First-principles data

When Se on O's site in Mg2OSe (Pmmn) is calculated with r2SCAN with HSE06 band edges, the PL FWHM (300 K, electron capture, initial charge +1) is 0.52 eV.

We ran hybrid DFT (HSE06) on a Zr-for-Mg substitution (ZrMg) in ordered Mg0.125Zn0.875Se (F-43m, no. 216) (remark: further charges may be stable) and found that its emission linewidth at 300 K for hole capture by the +1 charge state is 0.31 eV.

We ran r2SCAN with HSE06 band edges on a F-for-O substitution (FO) in CsNaTiO3 (Cmcm, no. 63) (Wyckoff 8e, x = 0.29, y = 0, z = 0) and found that its emission linewidth at 300 K for hole capture by the 0 charge state is 0.52 eV.

When Ag on Au's site in AgAuCl4 (C2/c) is calculated with r2SCAN+rVV10 with HSE06 band edges (remark: further charges may be stable), the emission linewidth at 300 K for hole capture by the -1 charge state is 0.33 eV.

When interstitial H (H_i) in CsNiCl3-type CsCdBr3 is calculated with r2SCAN+rVV10 with HSE06 band edges, the emission linewidth at 300 K for hole capture by the -1 charge state is 0.65 eV.

We ran r2SCAN with HSE06 band edges on a F-for-O substitution (FO) in SrGaTaO5 (C2/c, no. 15) (Wyckoff 4e, x = 0, y = 0.06, z = 0.25) (remark: further charges may be stable) and found that its emission linewidth at 300 K for hole capture by the 0 charge state is 0.71 eV.

When a N-for-O substitution (NO) in KGeO(PO4) (Pna21, no. 33) (at (0.11, 0.81, 0.53), Wyckoff 4a) is calculated with r2SCAN with HSE06 band edges, the PL FWHM (300 K, electron capture, initial charge 0) is 0.86 eV.

When a Be-for-B substitution (BeB) in Sr6YAl(BO3)6 (R-3, no. 148) is calculated with r2SCAN with HSE06 band edges, the PL FWHM (300 K, electron capture, initial charge 0) is 0.74 eV.